Computed values

cubic perovskite NbBaO3(111) in Pm-3m, cubic, outermost layer half a plane of Nb, subsurface BaO3 / DFT (r2SCAN) / work function Φ: 2.96 eV
UFe4P12 in Im-3, (110) surface, ending in P over 2 P, from the bulk band edges / DFT (r2SCAN) / valence band maximum below the vacuum level: 4.90 eV
AlPd2Ti2Sb in I-42d, tetragonal, Te_Sb / r2SCAN with HSE06 band edges (remark: further charges may be stable) / E(+/0) - E_VBM: 0.85 eV / E_CBM - E(+/0): 0.02 eV
Sc0.5V0.5Ni2Sn in Fm-3m, cubic, chemically disordered alloy / DFT (r2SCAN) / V/N: 14.3 Å^3/atom
RuAg2TlBr8 in P2/m, monoclinic / r2SCAN+rVV10 / V/N: 27.6 Å^3/atom
chalcopyrite AlCuS2, S_i / DD-RSH-CAM (remark: further charges may be stable) / E(+/0) - E_VBM: 0.95 eV / E_CBM - E(+/0): 2.99 eV / E(0/2−) - E_VBM: 2.90 eV / E_CBM - E(0/2−): 1.04 eV
Bi4Ag4Ba3(001) in Immm, orthorhombic, outermost layer half a plane of Ba, subsurface 2 Ag / r2SCAN+rVV10 / work function Φ: 2.82 eV
AlInMgTe4 in I-4, tetragonal, Va_Al / r2SCAN+rVV10 with HSE06 band edges / 0–0 transition energy for electron capture starting from charge state 0: 1.34 eV / relaxation energy for electron capture in charge state 0: 0.68 eV / mean phonon energy E_ph for capture of an electron by the 0 charge state: 14 meV / lower bound on the Huang–Rhys factor S for electron capture in charge state 0: 49.0 / classical electron capture barrier ΔE_b (initial charge 0): 0.16 eV / PL peak position for radiative electron capture by the 0 charge state: 0.67 eV
ZnTe in P63mc, In on Zn's site, site 2b at 1/3 2/3 0.75 / r2SCAN+rVV10 with HSE06 band edges / E(+/−) - E_VBM: 1.73 eV / E_CBM - E(+/−): 0.60 eV
ZrPbO3(100) in Amm2, orthorhombic, outermost layer half a plane of PbO, subsurface ZrO2, from the bulk band edges / DFT (r2SCAN) / electron affinity (EA): 2.74 eV
α-SnSe in Pnma, orthorhombic, As_Se, in the growth limit that most favours this defect / r2SCAN+rVV10 with HSE06 band edges / defect formation energy at mid-gap: 0.38 eV
Ga2Pd2MgSc(10-11) in P-3m1, trigonal, outermost layer half a plane of Sc, subsurface Ga / DFT (r2SCAN) / direction-averaged surface stress (tensile positive): 1.7 N/m